First-principles data

Calculations on N_i in m-HfO2 (charge 0, spin 1/2, about C1 symmetry, nucleus: O with 3 Hf at 2.04 to 2.11 Å, 3.18 Å from the atom with the most spin) with PBEsol on HSE06 geometries yield an isotropic ¹⁷O HFCC of -2.53 MHz, an anisotropic ¹⁷O hyperfine coupling constant b (A∥ = a + 2b) of -1.47 MHz and a Voronoi spin population of the atom of 0.008 electrons. With HSE06, we obtain for interstitial O next to interstitial O in HfZrO4 [Pc] (polar orthorhombic phase, Hf and Zr in alternate (001) planes, charge -1, spin 1/2, about C1 symmetry, nucleus: O with 1 O at 2.01 Å, 2 Hf at 2.06 to 2.46 Å and 1 Zr at 2.10 Å, part of the defect and with the most spin) (remark: this charge is never the stable one) an isotropic ¹⁷O HFCC of -62.6 MHz, an anisotropic ¹⁷O hyperfine coupling constant b (A∥ = a + 2b) of -90.7 MHz, an electric quadrupole interaction constant eQV_zz/h of O-17 of -8.38 MHz, a η_EFG of 0.23, a Voronoi spin population of the atom of 0.554 electrons and a l = 0 projected spin population in the atom's PAW sphere of 0.011 electrons. With PBEsol on HSE06 geometries, we obtain for the N_O-B_Si associate in quartz (SiO2) [P3_221] (charge +1, spin 1/2, about C1 symmetry, nucleus: O with 1 B at 1.33 Å and 1 Si at 1.64 Å, 2.44 Å from the atom with the most spin) an isotropic ¹⁷O HFCC of -2.39 MHz, an anisotropic ¹⁷O hyperfine coupling constant b (A∥ = a + 2b) of -5.57 MHz, an electric quadrupole interaction constant eQV_zz/h of O-17 of -5.26 MHz and a Voronoi spin population of the atom of 0.031 electrons. With HSE06, we obtain for Cu_Ti in anatase TiO2 [I4_1/amd] (charge -2, spin 1/2, about C2v symmetry, nucleus: O with 2 Ti at 1.83 to 1.84 Å and 1 Cu at 2.24 Å, 2.24 Å from the atom with the most spin) an isotropic ¹⁷O HFCC of -4.16 MHz, an anisotropic ¹⁷O hyperfine coupling constant b (A∥ = a + 2b) of -2.72 MHz, an electric quadrupole interaction constant eQV_zz/h of O-17 of 1.06 MHz, a η_EFG of 0.59, a Voronoi spin population of the atom of 0.010 electrons and a l = 0 projected spin population in the atom's PAW sphere of 0.001 electrons. Calculations on O_i in monoclinic ZrO2 (charge -1, spin 1/2, about C1 symmetry, nucleus: O with 2 O at 2.04 to 2.32 Å and 3 Zr at 2.11 to 2.36 Å, part of the defect and with the most spin) with DD-PBE0 on HSE06 geometries (remark: this charge is never the stable one) yield an isotropic ¹⁷O HFCC of -52.1 MHz, an anisotropic ¹⁷O hyperfine coupling constant b (A∥ = a + 2b) of -95.3 MHz, an electric quadrupole interaction constant eQV_zz/h of O-17 of -8.43 MHz and a Voronoi spin population of the atom of 0.589 electrons. Calculations on Zn_Si in Si2N2O [Cmc2_1] (charge +1, spin 3/2, about C1 symmetry, nucleus: O with 2 Si at 1.61 to 1.64 Å, 3.57 Å from the atom with the most spin) with PBEsol on HSE06 geometries (remark: not fully relaxed) yield an isotropic ¹⁷O HFCC of -3.27 MHz, an anisotropic ¹⁷O hyperfine coupling constant b (A∥ = a + 2b) of -1.60 MHz, an electric quadrupole interaction constant eQV_zz/h of O-17 of -4.60 MHz and a Voronoi spin population of the atom of 0.029 electrons. Calculations on C on O's site next to N on O's site in alpha-Al2O3 [R-3c] (charge 0, spin 1/2, about C1 symmetry, nucleus: O with 4 Al at 1.83 to 1.97 Å, 2.55 Å from the atom with the most spin) with DD-PBE0 on HSE06 geometries yield an isotropic ¹⁷O HFCC of -12.5 MHz, an anisotropic ¹⁷O hyperfine coupling constant b (A∥ = a + 2b) of -6.38 MHz, an electric quadrupole interaction constant eQV_zz/h of O-17 of 2.95 MHz and a Voronoi spin population of the atom of 0.036 electrons. With PBEsol on HSE06 geometries, we obtain for O_i in cubic Y2O3 [Ia-3] (charge +1, spin 1/2, about C1 symmetry, nucleus: O with 4 Y at 2.26 to 2.35 Å, 2.85 Å from the atom with the most spin) an isotropic ¹⁷O HFCC of -3.84 MHz, an anisotropic ¹⁷O hyperfine coupling constant b (A∥ = a + 2b) of -8.22 MHz, an electric quadrupole interaction constant eQV_zz/h of O-17 of 0.70 MHz and a Voronoi spin population of the atom of 0.053 electrons. Calculations on the V_Ga-F_O associate in beta-Ga2O3 (charge -1, spin 1/2, on the Ga site with 4 O at a mean 1.84 Å and the O site with 3 Ga at a mean 1.91 Å, about Cs symmetry, nucleus: O with 2 Ga at 1.97 to 1.98 Å, with the most spin) with DD-PBE0 on HSE06 geometries yield an isotropic ¹⁷O HFCC of -49.0 MHz, an anisotropic ¹⁷O hyperfine coupling constant b (A∥ = a + 2b) of -136 MHz, an electric quadrupole interaction constant eQV_zz/h of O-17 of -14.7 MHz and a Voronoi spin population of the atom of 0.936 electrons. With r²SCAN on HSE06 geometries, we obtain for Si_Hf in hafnon (HfSiO4) (charge +1, spin 1/2, about C1 symmetry, nucleus: O with 1 Si at 1.57 Å and 1 Hf at 2.05 Å, 2.57 Å from the atom with the most spin) (remark: a lower, rearranged state exists; in a test radical the isotropic part was over 25% off the all-electron value) an isotropic ¹⁷O HFCC of -20.4 MHz and an anisotropic ¹⁷O hyperfine coupling constant b (A∥ = a + 2b) of -21.7 MHz. Calculations on Li on Zn's site next to a vacancy of Zn in wurtzite ZnO [P63mc] (charge -2, spin 1/2, about C1 symmetry, nucleus: O with 3 Zn at 1.93 to 1.94 Å and 1 Li at 1.96 Å, 2.95 Å from the atom with the most spin) with r²SCAN on HSE06 geometries (remark: in a test radical the isotropic part was over 25% off the all-electron value) yield an isotropic ¹⁷O HFCC of -8.12 MHz and an anisotropic ¹⁷O hyperfine coupling constant b (A∥ = a + 2b) of -7.35 MHz. With PBEsol on HSE06 geometries, we obtain for N on O's site next to N on O's site in bixbyite In2O3 [Ia-3] (charge +1, spin 1/2, about C2 symmetry, nucleus: O with 4 In at 2.11 to 2.24 Å, 2.92 Å from the atom with the most spin, mean of 2 alike) (remark: rough, as it's sensitive to the k-mesh) an isotropic ¹⁷O HFCC of 1.53 MHz and an anisotropic ¹⁷O hyperfine coupling constant b (A∥ = a + 2b) of -1.47 MHz. With r²SCAN on HSE06 geometries, we obtain for interstitial N in InGaZnO4 [P2/m] (Ga and Zn ordered in rows, charge +2, spin 1/2, about Cs symmetry, nucleus: O with 1 N at 1.33 Å, 1 Ga at 2.09 Å and 2 In at 2.37 to 2.39 Å, 1.33 Å from the atom with the most spin) (remark: in a test radical the isotropic part was over 25% off the all-electron value) an isotropic ¹⁷O HFCC of -28.9 MHz and an anisotropic ¹⁷O hyperfine coupling constant b (A∥ = a + 2b) of -30.8 MHz. With HSE06, we obtain for the H_i-H_i associate in periclase (MgO) (charge +1, spin 1/2, about D2h symmetry, nucleus: O with 6 Mg at 2.09 to 2.11 Å, 2.75 Å from the atom with the most spin, mean of 2 alike) (remark: this charge is never the stable one) an isotropic ¹⁷O HFCC of -8.10 MHz, an anisotropic ¹⁷O hyperfine coupling constant b (A∥ = a + 2b) of -1.58 MHz, an electric quadrupole interaction constant eQV_zz/h of O-17 of 0.38 MHz, a η_EFG of 0.78, a Voronoi spin population of the atom of 0.010 electrons and a l = 0 projected spin population in the atom's PAW sphere of 0.001 electrons. Calculations on the V_O-V_O associate in quartz-type GeO2 (charge -1, spin 1/2, about C2 symmetry, nucleus: O with 2 Ge at 1.72 to 1.82 Å, 3.78 Å from the atom with the most spin, mean of 2 alike) with PBEsol on HSE06 geometries yield an isotropic ¹⁷O HFCC of -37.4 MHz, an anisotropic ¹⁷O hyperfine coupling constant b (A∥ = a + 2b) of -3.38 MHz, an electric quadrupole interaction constant eQV_zz/h of O-17 of -7.66 MHz and a Voronoi spin population of the atom of 0.025 electrons. Calculations on N_O in rutile SnO2 [P4_2/mnm] (charge 0, spin 1/2, about C2v symmetry, nucleus: O with 3 Sn at 2.06 to 2.07 Å, 2.93 Å from the atom with the most spin, mean of 4 alike, the higher in isotropic coupling's size of 2 such) with DD-PBE0 on HSE06 geometries yield an isotropic ¹⁷O HFCC of -2.62 MHz, an anisotropic ¹⁷O hyperfine coupling constant b (A∥ = a + 2b) of -2.42 MHz, an electric quadrupole interaction constant eQV_zz/h of O-17 of 6.48 MHz and a Voronoi spin population of the atom of 0.012 electrons.